tetragonal Ba3Sr2Sn4O13 (No. 123); r2SCAN+rVV10; density: 6.74 g/cm³; energy above competing phases: 1 meV/atom; cohesive energy: 5.40 eV/atom
cubic Cs4SnSe4 (No. 218); r2SCAN+rVV10; density: 4.22 g/cm³; energy above competing phases: -29 meV/atom; cohesive energy: 3.18 eV/atom
lithium niobite (LiNbO2); DFT-r2SCAN; density: 5.75 g/cm³; energy above competing phases: -116 meV/atom; cohesive energy: 6.03 eV/atom
rhombohedral Ba7Cd2Te8 (No. 166); r2SCAN+rVV10; density: 5.23 g/cm³; energy above competing phases: 66 meV/atom; cohesive energy: 3.99 eV/atom
GaSiAsSe (R3m); DFT-r2SCAN; density: 4.21 g/cm³; energy above competing phases: 35 meV/atom; cohesive energy: 3.62 eV/atom
tetragonal CsRu4Ge3 (No. 123); r2SCAN+rVV10; density: 7.22 g/cm³; cohesive energy: 4.91 eV/atom; states at Fermi level: 0.627 per eV per atom
orthorhombic Cs2Hf11TaTe8 (No. 65); r2SCAN+rVV10; density: 8.96 g/cm³; energy above competing phases: 6 meV/atom; cohesive energy: 5.44 eV/atom; states at Fermi level: 0.48 per eV per atom
hexagonal Ba3NiNb2O9 (No. 194); DFT-PBEsol; density: 6.47 g/cm³ [observed: Ba3NiNb2O9 (1:2 ordered hexagonal perovskite, P-3m1): density 6.554 g/cm³ (theoretical density from lattice parameters)]
trigonal Ru3BeGaSi (No. 156); DFT-r2SCAN; density: 9.27 g/cm³; energy above competing phases: 63 meV/atom; cohesive energy: 5.46 eV/atom; states at Fermi level: 0.72 per eV per atom
tetragonal MgAl3SnN5 (No. 82); DFT-r2SCAN; density: 4.17 g/cm³; energy above competing phases: 79 meV/atom; cohesive energy: 5.07 eV/atom
Ba3Zr2S7 (P42/mnm); r2SCAN+rVV10; density: 4.26 g/cm³; energy above competing phases: -1 meV/atom; cohesive energy: 5.56 eV/atom
trigonal BiInTeO6 (No. 149); r2SCAN+rVV10; density: 7.38 g/cm³; energy above competing phases: 41 meV/atom; cohesive energy: 4.21 eV/atom
rhombohedral CuMnS2 (No. 160); DFT-r2SCAN; density: 4.45 g/cm³; energy above competing phases: 30 meV/atom; cohesive energy: 3.94 eV/atom; states at Fermi level: 0.49 per eV per atom
rhombohedral La3ScO6 (No. 148); DFT-r2SCAN; density: 5.61 g/cm³; energy above competing phases: 44 meV/atom; cohesive energy: 7.00 eV/atom
tetragonal ordered Na0.875Li0.125 (No. 123); DFT-r2SCAN; density: 0.98 g/cm³; energy above competing phases: 15 meV/atom; cohesive energy: 1.13 eV/atom; states at Fermi level: 0.43 per eV per atom
tetragonal BaHfN2 (No. 129); DFT-r2SCAN; density: 7.96 g/cm³; energy above competing phases: -115 meV/atom; cohesive energy: 6.09 eV/atom
monoclinic NaBaBiWO6 (No. 11); DFT-r2SCAN; density: 6.89 g/cm³; cohesive energy: 5.31 eV/atom
tetragonal Y5Si3 (No. 140); DFT-PBEsol; density: 4.70 g/cm³; energy above competing phases: 40 meV/atom; states at Fermi level: 1.28 per eV per atom [observed: Y5Si3 (P63/mcm): density 4.56 g/cm³ (X-ray)]
monoclinic LaNbO4 (No. 14); r2SCAN+rVV10; density: 6.02 g/cm³; energy above competing phases: 24 meV/atom; cohesive energy: 7.18 eV/atom [observed: LaNbO4 (monoclinic, C2/c): density 5.906 g/cm³ (powder, X-ray density, XRD unit cell)]
monoclinic SmRu2Si2 (No. 11); DFT-r2SCAN; density: 8.11 g/cm³; states at Fermi level: 0.547 per eV per atom
trigonal NiPt2Al3 (No. 164); DFT-r2SCAN; density: 10.76 g/cm³; cohesive energy: 5.36 eV/atom; states at Fermi level: 0.364 per eV per atom
orthorhombic KCu3O4 (No. 65); r2SCAN+U+rVV10; density: 4.37 g/cm³
BeSi4Te (P3m1); r2SCAN+rVV10; density: 3.31 g/cm³; energy above competing phases: 122 meV/atom; cohesive energy: 4.31 eV/atom
tetragonal Hf2Te3 (No. 115); rev-vdW-DF2; density: 9.48 g/cm³; energy above competing phases: 158 meV/atom; states at Fermi level: 0.76 per eV per atom
hexagonal Hf7Sn2N6 (No. 187); DFT-r2SCAN; density: 12.52 g/cm³; energy above competing phases: 66 meV/atom; cohesive energy: 6.84 eV/atom; states at Fermi level: 0.25 per eV per atom
triclinic TaS3 (No. 2); r2SCAN+rVV10; density: 6.06 g/cm³; energy above competing phases: 75 meV/atom; cohesive energy: 5.28 eV/atom [observed: TaS3 (monoclinic, P21/m): density 6.2 g/cm³ (X-ray diffraction)]
hexagonal KCoO2 (No. 194); DFT-r2SCAN; density: 4.92 g/cm³; energy above competing phases: 60 meV/atom; cohesive energy: 4.23 eV/atom [observed: KCoO2 (tetragonal, P4/nmm): density 3.65 g/cm³ (powder, directly measured, not X-ray density)]
rhombohedral CaCdS2 (No. 166); r2SCAN+rVV10; density: 4.21 g/cm³; energy above competing phases: 42 meV/atom; cohesive energy: 4.01 eV/atom
monoclinic Pt8AlSnGe6 (No. 6); OFR2; density: 13.47 g/cm³; states at Fermi level: 0.25 per eV per atom
orthorhombic GeS (No. 62); rev-vdW-DF2; density: 4.15 g/cm³; energy above competing phases: -82 meV/atom [observed: density 4.24 g/cm³ (single crystal, 298 K)]
monoclinic Ta2Mo2C3 (No. 12); DFT-r2SCAN; density: 11.74 g/cm³; energy above competing phases: 44 meV/atom; cohesive energy: 7.55 eV/atom; states at Fermi level: 0.40 per eV per atom
cubic RaSnO3 (No. 221); DFT-r2SCAN; density: 8.93 g/cm³; energy above competing phases: -29 meV/atom; cohesive energy: 5.01 eV/atom